Computed values

optB86b-vdW gives Li18Cu5Cl15 (Amm2) a net magnetic moment μ of 0.00 Bohr magnetons per atom.
HSE06 predicts that Ag2Te (silver telluride) (Cmcm) has a calculated band-gap energy of 1.19 eV. Measurements on Ag2Te (P21/c) find a band gap of 0.06 eV.
r²SCAN+D4 gives MoPoO4(TeO3) (P3m1) a density ρ of 5.86 g/cm³.
r²SCAN+rVV10 predicts that Sn7Mo3Se6 (P-6m2) has a ΔE_f of -0.35 eV atom⁻¹.
a learned potential, which relaxed it where DFT didn't gives Be4Al2B3 (P-3m1) a relaxed volume (MLIP only) of 9.54 A^3/atom, a formation energy E_f from a purely MLIP-based relaxation of 0.006 eV atom⁻¹ and a MLIP hull distance at the MLIP-optimized geometry of 92 meV per atom.
rev-vdW-DF2 gives ordered Sn0.5Ge0.5F2 (P2_1) a ΔE_f of -2.26 eV atom⁻¹.
r²SCAN+rVV10 with independent particles and HSE06's gap, at 1550 nm gives NaCaBiSe3 (Cm) (gap: HSE06, wavelength: 1550, thickness: 500) a sub-direct-gap refractive index n(1550 nm) of 3.04 and a birefringence Δn at 1550 nm for a photon energy below the direct gap of 0.481.
r2SCAN gives Ta3Co3Sb4 (I-43d) an atomic volume of 17.2 A^3/atom.
r2SCAN gives BaAuSn3 (P4/nmm) a ΔE_f of -0.52 eV atom⁻¹.
PBEsol gives Mg4Pt5ZnGe5 (I-4) (wavelength: 633, thickness: 10) a b* of 41, a chroma in the L*a*b* color space of 41, a flat-surface solar absorptance of 27 %, a visible light transmission (VLT) at 10 nm film thickness of 59 %, a photon-energy span of the hyperbolic band of 0.00 eV and a reflectance difference between polarizations at 633 nm of 1 points.
r²SCAN, of the electrons alone gives TlCa2SbTe4 (Cmmm) a refractive index n of 4.134 and a birefringence magnitude of 0.292.
r²SCAN+rVV10 gives SnAsPS (Pmn2_1) an electron band mass of 0.27 mₑ.
the Bethe-Salpeter equation (on r²SCAN's bands, from G0W0's gap) predicts that vacancy-ordered double perovskite Rb2ZrCl6 (Fm-3m) (gap: G0W0) has a calculated excitation energy of the lowest bright exciton (using the G0W0 quasiparticle gap) of 4.97 eV.
r2SCAN gives Sr2ScTaO6 (C2/m) an electronic contribution to the dielectric constant of 4.29, a wavenumber of the lowest optical phonon at the Γ point of 64 cm⁻¹, a maximum zone-center phonon frequency with LO-TO splitting of 838 cm⁻¹ and a mean polar phonon frequency of 164 cm⁻¹.
r2SCAN predicts that CdInGa3 (I4mm) has a ΔE_f of 0.07 eV atom⁻¹.
PBEsol gives ScPdSn (F-43m) an atomic volume of 21.1 A^3/atom.
linear response in PBEsol predicts that Ac2PBr (R-3m) has a total EPC strength of 0.25.
r²SCAN+rVV10 gives 1T-ZrS2 (P-3m1) an atomic volume of 22.9 A^3/atom.
r²SCAN+rVV10 gives Ca7Hg5O6Br12 (Pm) a density ρ of 5.24 g/cm³ and a cohesive energy (E_coh) of 3.62 eV atom⁻¹.
r2SCAN gives ZrO(SO4) (zirconyl sulfate) (C2/c) (element: O) an average O 1s screening shift of 2.54 eV.
r²SCAN+rVV10 gives CsNaTiO3 (Cmcm) a ΔE_f of -2.70 eV atom⁻¹.
r2SCAN predicts that Ca4YO(BO3)3 (yttrium calcium oxyborate) (Cm) has a high-frequency dielectric constant ε_∞ (r2SCAN) of 3.02.
PBE0 gives Mg2ZnTeO6 (P-1) a ΔE_f of -1.91 eV atom⁻¹.
optB88-vdW predicts that LiMgRh (P-6m2) has a ΔE_f of -0.25 eV atom⁻¹.